{"formula": "Cu2 Li2 Mg1 O4", "sg": "No. 12", "xc": "the learned potential PET-MAD, at its own relaxed structure and not DFT's", "volume in a learned potential, at its own relaxed structure [Å³ per atom]": 9.35, "formation energy in a learned potential, at its own relaxed structures [eV per atom]": -1.570, "energy above rivals in a learned potential, at its own relaxed structures [meV per atom]": 109}
{"formula": "Co1 Ni1 O5 P1", "sg": "No. 15", "xc": "r2SCAN+rVV10", "density [g/cm³]": 4.73, "energy above competing phases [meV/atom]": 29, "cohesive energy [eV/atom]": 5.26}
{"formula": "ordered K0.5Na0.5Mn2P2", "sg": "No. 123", "xc": "r2SCAN", "volume [Å³ per atom]": 19.0}
{"formula": "YFeH3", "sg": "Pm-3m", "xc": "PBE", "net magnetic moment [μB per atom]": 0.00}
{"formula": "Ag2 O4 V1", "sg": "No. 2", "xc": "r2SCAN+U", "density [g/cm³]": 5.70, "energy above competing phases [meV/atom]": 19}
{"formula": "Cs1 O3 Pa1", "sg": "No. 221", "xc": "r2SCAN+rVV10", "volume [Å³ per atom]": 17.2}
{"formula": "SrLaNiO4", "sg": "I4mm", "xc": "r2SCAN", "remark": "the magnetic order is undecided", "net magnetic moment [μB per atom]": 0.00}
{"formula": "Ge2 O6 Sn1", "sg": "No. 136", "xc": "r2SCAN", "bulk modulus [GPa]": 234}